We ran r²SCAN on LaMgPd6 (space group P4/mmm) and found that its imaginary dielectric function ε2 (interband only) at 3 eV is 16 and its imaginary dielectric function ε2 (interband only) at 5 eV is 7.5.